Simulation summary

At the DFT (LDA) level, wurtzite AlN with In on 4.17% of the cation sites and Gd on 4.17% of the cation sites (stress-free, one quasi-random Al44In2Gd2N48 cell) (remark: the same calculation in r2SCAN+rVV10 missed its lab check) shows a k_t² of 8.1 %.

According to r2SCAN+rVV10, a free-standing (110) film of 8 cation layers cut from polar orthorhombic (Pca21) HfO2 (polar axis c, with 1 HCl taken up on each face per 36 Å² cell) (remark: not checked against measurements; sensitive to the arrangement of H) has an abs(E_vac(top face) − E_vac(bottom face)) of 0.00 eV and a Δ(E_vac − E_VBM) relative to the bare film (bulk VBM, mean of the two faces) of 1.86 eV.

At the rev-vdW-DF2//r2SCAN+rVV10 level, the reaction Mo(NMe2)4 → Mo(NMe2)3* + NMe2* (with one of the surface's OH pulled off it and onto the Mo in the product's settled form, so that the unit has no bond to the surface; Mo(NMe2)4 = tetrakis(dimethylamido)molybdenum) on amorphous Al2O3 with 7.2 OH per nm² (1.11 nm² cell) (remark: not checked against measurements; a product has no bond to the surface, and might desorb; one patch of a glass that a learned potential made; other bonds change too; the slab has a lower form) shows an adsorbed-product state energy with respect to the isolated reactants (with annealing of the surface) of -0.45 eV.

At the transition-state theory on r2SCAN+rVV10 level, the reaction C2H4(g) → C2H4* (addition to dangling bonds; one C atom bonds to each site) at the two atoms of one dimer (bare Si and bare Si) on otherwise chlorine-covered, 2×1-reconstructed (001) surface of silicon (slab area 2.36 nm² per cell) (remark: this method missed its lab check on barriers) shows a log10 k for the surface reaction of the adsorbed reactant (k in s⁻¹, 400 °C) of 12.1, a log10 k for the surface reaction of the adsorbed reactant (k in s⁻¹, 600 °C) of 12.1, a log10 k for the surface reaction of the adsorbed reactant (k in s⁻¹, 800 °C) of 12.2 and a log10 k for the surface reaction of the adsorbed reactant (k in s⁻¹, 1000 °C) of 12.2.

At the ωB97M-V//ωB97X-D3(BJ) level, the gas-phase ion-pair formation e⁻ + GaMe(NMe2) → Ga(NMe2)⁺ + CH3⁻ + e⁻ (remark: not checked against measurements) shows a thermochemical threshold Eth(0 K) of 8.38 eV.

At the r2SCAN+rVV10 with HSE06 band edges level, B_i in trigonal tellurium (μi = μi(pure element) for every species) (remark: an unsure finite-size correction; a lower state may be missing; not checked against measurements) shows a defect formation energy with EF halfway between the VBM and CBM of 2.39 eV and a favoured charge state with the Fermi energy at the middle of the band gap of 1 e.

At the rev-vdW-DF2 level, cleavage of hydrogen from surface-bound CH2C(CH2)N, with CH2C(CH)N and H both staying adsorbed, on TaSi2(10-12) terminated by silicon (remark: the surface itself rearranges) shows a stretched C-H bond length in the TS geometry (bond breaking) of 1.83 Å, a modulus of the imaginary harmonic frequency of the transition structure on a rigid slab of 695 cm⁻¹, a net charge on the adsorbate at the saddle point (Bader partitioning) of -2.48 e and a ΔZPE‡ (forward) of -0.18 eV.

According to DFT-r2SCAN, Y3Ir (Pnma) (r2SCAN structure, axes c < a < b) has a (ρ₀λ)_a, constant mean free path of 34.3 ×10⁻¹⁶ Ω m², a resistivity–mean free path product for transport along b, constant-λ approximation of 33.7 ×10⁻¹⁶ Ω m², a ρλ along the c axis at constant λ of 29.3 ×10⁻¹⁶ Ω m² and a resistivity-mean free path product ρλ in the constant-λ approximation (from the orientationally averaged conductivity) of 32.3 ×10⁻¹⁶ Ω m².

At the rev-vdW-DF2 level, the reaction cyclo[C(CHCH)CHCHCHCHCH]* → cyclo[C(CCH)CHCHCHCHCH]* + H* on Mo(110) (remark: this method missed its lab check) shows a reaction barrier measured from the adsorbed reactant of 0.48 eV.

At the HSE06 on r2SCAN geometries level, a Zn atom (bonded to 4 O; to 5 O without the defect; 2.32 Å from the defect) at an O vacancy (charge +2; the missing O was bonded to 3 In and 1 Zn; nearest metals In at 2.2 Å, Zn at 2.3 Å, In at 2.4 Å, In at 2.6 Å and Ga at 3.1 Å) in InGaZnO4 with an amorphous structure (remark: such values missed their lab check; a learned potential made the glass) shows a ⁶⁷Zn quadrupolar coupling constant C_Q of -20.7 MHz.

At the ωB97M(2)//PBE0-D3(BJ) level, the gas-phase reaction Al(CH3CH(CH2)CH3)2(CH3) → AlH(CH3CH(CH2)CH3)(CH3) + CH3C(CH2)CH3 (remark: the same calculation in ωB97M-V missed its lab check on main-group barriers) shows a one-step enthalpy of activation, 298 K of 108.7 kJ mol⁻¹.

According to DFT-PBEsol, a single Mo adatom on W(110) under 3% of biaxial tension (remark: not checked against measurements) has a hopping diffusion barrier E_hop along the lowest-barrier direction of 0.861 eV.

At the ωB97M-V//ωB97X-D3(BJ) level, the gas-phase dissociation Al(MeCp)Me2 → Al(MeCp)Me + CH3 (remark: not checked against measurements) shows a bond cleavage energy at 0 K of 3.40 eV.

At the HSE06 ΔSCF on r2SCAN geometries level, Ta_i in 4H-silicon carbide (P63mc, no. 186) (4H polytype, charge +1, atom: Ta with 6 C at 2.12 to 2.47 Å and 6 Si at 2.26 to 2.65 Å, part of the defect) (remark: such values missed their lab check, which had only other elements; the frozen core may make Ta's shifts 10 to 20% too large) shows a Ta 4f binding energy minus that of tantalum substituting for silicon in charge state +1 of -2.89 eV.

According to rev-vdW-DF2, the reaction CO2* → CO* + O* on Rh(111) precovered with 9.9 CO per nm² (1.01 nm² cell) (remark: the barrier may be too high, as the path starts above the reactants' lowest state) has a stretched O-C bond length in the TS geometry (bond breaking) of 1.82 Å, a modulus of the imaginary harmonic frequency of the transition structure on a rigid slab of 397 cm⁻¹, a net charge on the adsorbate at the saddle point (Bader partitioning) of -0.61 e and a ΔZPE‡ (forward) of -0.06 eV.

At the transition-state theory on optB88-vdW//r2SCAN+rVV10 level, the reaction MoCl5 → MoCl4* + Cl* at a full inhibitor layer of acetylacetone (enol) (bound by Hacac + OH* → C5H7O2* + H2O; 2.8 per nm²) on w-CoO(0001) with a bridging OH density of 5.7 × 10¹⁴ cm⁻² (Co native oxide model) (surface cell area 1.40 nm², p = 10 Pa) (remark: not checked against measurements; a higher saddle may lie on the way; from a constrained structure, not a true saddle; its electronic state is in doubt; other bonds change too; the product can fall back, so it assumes a further step that takes 1 s; this method nearly closes the oxide's gap; with estimated vibrations) shows a log10(r_net / s⁻¹) per site at 250 °C, competing reactions neglected of -5.0, a log10(r_net / s⁻¹) per site at 400 °C, competing reactions neglected of -3.8 and a log10(r_net / s⁻¹) per site at 550 °C, competing reactions neglected of -3.0.

According to ωB97M-V//r2SCAN+rVV10, the reaction BuSH → SBu* + H* (by S-H scission, opening one of the surface's Si-O bonds; BuSH = butanethiol) on SiO2(101) in the α-cristobalite phase functionalized with Si-H groups at 4.9 nm⁻² (simulation cell cross-section 1.63 nm²) (remark: not checked against measurements) has a reaction energy before product desorption, relative to the separated reactants of 0.93 eV.

According to optB88-vdW//rev-vdW-DF2, the reaction CHCHC(C(C)(CH))CHCHC* → CHCHCCHCHC* + CHCC* on Ru(10-11) (remark: not checked against measurements) has a reaction energy at infinite separation of the adsorbed species of -0.62 eV.

According to RPBE//rev-vdW-DF2, RuCl on CH3-covered, Al-terminated RuAl(100) (CH3 coverage 5.6 nm⁻²) (cell cross-section 1.07 nm^2) (remark: the same calculation in rev-vdW-DF2 missed its lab check on clean surfaces) has a formation energy relative to Ru(s), HCl(g) and H2(g) of 0.40 eV and a ΔΔE_ads vs. clean surface (positive = weaker binding) of 1.06 eV.

At the ωB97M-V//ωB97X-D3(BJ) level, the Ir(CO)4 + CH4 abstraction channel of the gas-phase IrH(CO)4 + CH3 reaction shows an Eckart tunnelling correction κ for the highest-energy TS at 100 °C of 1, an Eckart tunnelling correction κ for the highest-energy TS at 200 °C of 1, an Eckart tunnelling correction κ for the highest-energy TS at 300 °C of 1 and an Eckart tunnelling correction κ for the highest-energy TS at 400 °C of 1.

According to DFT-PBEsol, Ca-substituted wurtzite Al0.75Sc0.25N, 6.25% on cation sites, with 2.08% of N sites vacant to compensate (cell and ions relaxed to zero stress, one Al33Sc12Ca3N47 SQS cell, single ferroelectric domain) (remark: not checked against measurements) has an e33 of 2.67 C/m², an e31 of -0.66 C/m², an e15 of -0.35 C/m² and an e31,eff of a substrate-clamped thin film of -2.26 C/m².

According to ωB97M-V//ωB97X-D3(BJ), the O-loss channel forming PI2⁻ in DEA to gaseous POI2 (remark: not checked against measurements) has a thermochemical threshold Eth(0 K) of 2.73 eV.

According to DFT-HSE06, Cu on Zr's site in monoclinic ZrO2 (P21/c) (charge 0, spin 1/2, about C1 symmetry, nucleus: O with 3 Zr at 2.07 to 2.18 Å, 2.67 Å from the atom with the most spin) has a spin-up minus spin-down p occupation in the atom's PAW sphere of 0.025 electrons.

According to DFT-HSE06, O_P in zinc-blende indium phosphide (F-43m, no. 216) (charge 0, spin 1/2, about Td symmetry, nucleus: P with 4 In at 2.56 Å, 7.23 Å from the atom with the most spin, mean of 12 alike, the lower in isotropic coupling's size of 2 such) (remark: the isotropic part lacks core polarization) has a smallest-magnitude principal value of the ³¹P hyperfine tensor of 2.81 MHz, an intermediate-magnitude principal value of the ³¹P hyperfine tensor of 2.90 MHz and a ³¹P A-tensor principal component of greatest magnitude of 3.75 MHz.